Simulation summary

| compound | space group | system | method | remark | maximum zone-center phonon frequency (no LO-TO splitting) [cm-1] |
|---|---|---|---|---|---|
| GaLa2SbTe6 | Cm | - | rVV10 | without LO-TO splitting | 206 |
| AlK2F6 | P-3m1 | - | HSE06 hybrid DFT | doubtful: the run may have ended in a false, metastable or unconverged electronic or spin state; without LO-TO splitting | 576 |
| α-ThSi2-type lanthanum disilicide | I4_1/amd | - | PET-OMat-S (machine-learned potential) | without LO-TO splitting | 393 |
| LaLuS2 | R3m | - | PET-OMat-S (machine-learned potential) | without LO-TO splitting | 297 |
| Sc2Ni3Pt | R-3m | - | r2SCAN meta-GGA | without LO-TO splitting | 324 |
| VLaNaO4 | P4/nmm | uniaxial strain ∥ [001]: -0.75% | SevenNet-0 (machine-learned potential) | not the ground state; without LO-TO splitting | 877 |
| Zn2Hg2MgSe5 | I-4m2 | - | HSE06 hybrid DFT | without LO-TO splitting | 314 |
| NaCaLaBr6 | P3 | - | DFT (PBEsol) | without LO-TO splitting | 147 |
| BiPd4In4Sb3 | P-43m | - | DFT (PBEsol) | without LO-TO splitting | 165 |
| TiTaZrSi6 | P2 | - | PET-OMAD-S (machine-learned potential) | without LO-TO splitting | 377 |
| Lu2Sn2O7 | Fd-3m | - | DFT (PBEsol) | without LO-TO splitting | 734 |
| AlTlCu2Te4 | I-42m | - | PET-OMAD-S+D3(BJ) (machine-learned potential) | without LO-TO splitting | 338 |